First-principles data

| crystal | symmetry | system | functional | remark | result |
|---|---|---|---|---|---|
| D022 Al3V | I4/mmm | (111) top surface, current in that plane and perpendicular to [1-10], single crystal with fully diffuse surfaces, D022 structure | r2SCAN + a Boltzmann size-effect model | not checked against measurements; its bulk resistivity comes from a calculation that missed its lab check | 295 K resistivity of a 5 nm-thick film 99.3 μΩ-cm; 295 K resistivity of a 10 nm-thick film 69.6 μΩ-cm; 295 K resistivity of a 20 nm-thick film 51.7 μΩ-cm |
| tellurantimony (Sb2Te3) | - | titanium-on-antimony substitution (Ti_Sb) | DD-RSH-CAM | - | closest titanium–tellurium distance, charge state 0 2.86 Å; Ti dopant offset from the lattice site at q = 0 0.24 Å |